Computed values

| crystal | case | theory | remark | mean length of the Si-Ti bonds to the surface [Å] | mean length of the Cl-Ti bonds to the surface [Å] | mean Bader charge of a molecule's largest adsorbed fragment [e] | change in the cell's dipole moment from the uninhibited surface (positive if its positive end points outward) [e Å] |
|---|---|---|---|---|---|---|---|
| clean (100) surface of TiN | inhibitor layer of trichloro(propyl)silane (bound by Si(nPr)Cl3 → SiC3H7Cl2* + Cl*), A = 1.78 nm², θ = 0.6 molecules nm⁻² | r2SCAN+rVV10 | its electronic state is in doubt | 2.60 | 2.71 | -0.62 | -0.78 |